Computed values

ordered Sn0.5Si0.5O2 in Cmmm, +1% uniaxial strain along [100]; HSE06@PBE; calculated band gap Eg: 3.57 eV
In4As3P in P-43m; B3PW91; calculated band gap Eg: 0.82 eV
monoclinic aluminium niobate, +0.5% uniaxial strain along [100]; HSE06@PBE; calculated band gap Eg: 5.65 eV
A15 V3Si in Pm-3n; AM05; calculated band gap Eg: 0.00 eV [expt.: band gap 0 eV (a metal, no gap)]
ordered Zr0.5Hf0.5Se2 in P-4m2; DFT-PBEsol (remark: doubtful: the gap is so narrow that the bands may be crossed or inverted); calculated band gap Eg: 0.12 eV
germanium(II) oxide, free-standing 2D crystal; HSE03; calculated band gap Eg: 3.01 eV
Ge3Si3N8 in R3, -0.75% uniaxial strain along [0001]; PBE0@PBE; calculated band gap Eg: 5.07 eV
4H-SiC in P63mc, +1.2% biaxial strain in the (0001) plane; GW (G₀W₀@PBE); calculated band gap Eg: 3.10 eV [expt.: unstrained SiC (4H, P63mc): band gap 3.25 eV (300 K)]
In4Te2SeS in P3m1, -0.5% uniaxial strain along [11-20]; hybrid DFT (HSE06) (remark: doubtful: the step to a band edge, which was taken from another method's bands, may not hold here); calculated band gap Eg: 0.58 eV
ordered Sn0.25Si0.25Ge0.5 in Cm, +2% biaxial strain in the (001) plane, other dimensions held; PBE0; calculated band gap Eg: 1.15 eV
rutile-type tungsten dioxide; DFT (LDA); calculated band gap Eg: 0.00 eV
Ni2PBr in P-4m2; hybrid DFT (HSE06); calculated band gap Eg: 0.95 eV
WO2Te in P4/mmm; DFT-PBE; calculated band gap Eg: 0.00 eV
Cu2InAlO4 in Imm2, -1% biaxial strain in the (100) plane; DFT (r2SCAN); calculated band gap Eg: 1.28 eV
Ba2PbTiO6 in Pmm2, -1.2% uniaxial strain along [100]; revTPSS; calculated band gap Eg: 0.46 eV
AuNiSeTe in R3m, at 12 GPa; DFT-PBEsol; calculated band gap Eg: 0.00 eV